Simulation summary

potassium lead beryllium fluoride (K2PbBe2F8) [R-3m, rhombohedral] by DFT-r2SCAN → K/G 2.23, longitudinal sound velocity 4.25 km s⁻¹, sound velocity v_T (shear mode) 2.25 km s⁻¹, average elastic wave velocity v_m 2.51 km s⁻¹, characteristic Debye temperature Θ 316 K, κ_ph,min 0.87 W m⁻¹ K⁻¹
K3Tm(PO4)2 [P21/m, monoclinic] by DFT-r2SCAN → K/G 1.65, longitudinal sound velocity 5.22 km s⁻¹, sound velocity v_T (shear mode) 3.02 km s⁻¹, average elastic wave velocity v_m 3.35 km s⁻¹, characteristic Debye temperature Θ 418 K, κ_ph,min 1.1 W m⁻¹ K⁻¹
lanthanum yttrium hafnium arsenide (La2YHfAs4) [P2/m, monoclinic] by r²SCAN+rVV10 (remark: metallic, and in good metals electrons carry most of the heat) → K/G 1.60, longitudinal sound velocity 4.84 km s⁻¹, sound velocity v_T (shear mode) 2.82 km s⁻¹, average elastic wave velocity v_m 3.13 km s⁻¹, characteristic Debye temperature Θ 318 K, κ_ph,min 0.68 W m⁻¹ K⁻¹
calcium gold antimonide (Ca6AuSb2) [P-62m, hexagonal] by r²SCAN+rVV10 (remark: metallic, and in good metals electrons carry most of the heat) → K/G 1.53, longitudinal sound velocity 4.29 km s⁻¹, sound velocity v_T (shear mode) 2.53 km s⁻¹, average elastic wave velocity v_m 2.80 km s⁻¹, characteristic Debye temperature Θ 269 K, κ_ph,min 0.54 W m⁻¹ K⁻¹
V11Ru intermetallic [Immm, orthorhombic] by DFT-r2SCAN (remark: metallic, and in good metals electrons carry most of the heat) → K/G 4.14, longitudinal sound velocity 6.30 km s⁻¹, sound velocity v_T (shear mode) 2.69 km s⁻¹, average elastic wave velocity v_m 3.04 km s⁻¹, characteristic Debye temperature Θ 383 K, κ_ph,min 1.2 W m⁻¹ K⁻¹
strontium magnesium antimonide (SrMg5Sb4) [P-3m1, trigonal] by r²SCAN+rVV10 → K/G 2.01, longitudinal sound velocity 4.25 km s⁻¹, sound velocity v_T (shear mode) 2.32 km s⁻¹, average elastic wave velocity v_m 2.59 km s⁻¹, characteristic Debye temperature Θ 254 K, κ_ph,min 0.54 W m⁻¹ K⁻¹
calciborite (CaB2O4) [Pccn, orthorhombic] by DFT-r2SCAN → K/G 2.04, longitudinal sound velocity 8.27 km s⁻¹, sound velocity v_T (shear mode) 4.50 km s⁻¹, average elastic wave velocity v_m 5.02 km s⁻¹, characteristic Debye temperature Θ 686 K, κ_ph,min 2.0 W m⁻¹ K⁻¹
titanium vanadium platinum nitride (TiV2PtN) [P4/mmm, tetragonal] by DFT-r2SCAN (remark: metallic, and in good metals electrons carry most of the heat) → K/G 1.68, longitudinal sound velocity 6.47 km s⁻¹, sound velocity v_T (shear mode) 3.73 km s⁻¹, average elastic wave velocity v_m 4.14 km s⁻¹, characteristic Debye temperature Θ 528 K, κ_ph,min 1.4 W m⁻¹ K⁻¹
gadolinium cobalt boride (GdCo4B) [P6/mmm, hexagonal] by DFT-r2SCAN (remark: metallic, and in good metals electrons carry most of the heat) → K/G 2.17, longitudinal sound velocity 5.36 km s⁻¹, sound velocity v_T (shear mode) 2.86 km s⁻¹, average elastic wave velocity v_m 3.20 km s⁻¹, characteristic Debye temperature Θ 411 K, κ_ph,min 1.1 W m⁻¹ K⁻¹
vanadium gallium arsenide (V6GaAs) [Pm-3, cubic] by DFT-r2SCAN (remark: metallic, and in good metals electrons carry most of the heat) → K/G 2.80, longitudinal sound velocity 6.36 km s⁻¹, sound velocity v_T (shear mode) 3.13 km s⁻¹, average elastic wave velocity v_m 3.51 km s⁻¹, characteristic Debye temperature Θ 442 K, κ_ph,min 1.3 W m⁻¹ K⁻¹
BaSr2Al intermetallic [P4mm, tetragonal] by DFT-r2SCAN (remark: metallic, and in good metals electrons carry most of the heat) → K/G 1.37, longitudinal sound velocity 3.20 km s⁻¹, sound velocity v_T (shear mode) 1.95 km s⁻¹, average elastic wave velocity v_m 2.15 km s⁻¹, characteristic Debye temperature Θ 179 K, κ_ph,min 0.31 W m⁻¹ K⁻¹
Cr4AlC2P [P-6m2, hexagonal] by DFT-r2SCAN (remark: metallic, and in good metals electrons carry most of the heat) → K/G 1.30, longitudinal sound velocity 7.40 km s⁻¹, sound velocity v_T (shear mode) 4.56 km s⁻¹, average elastic wave velocity v_m 5.03 km s⁻¹, characteristic Debye temperature Θ 670 K, κ_ph,min 1.8 W m⁻¹ K⁻¹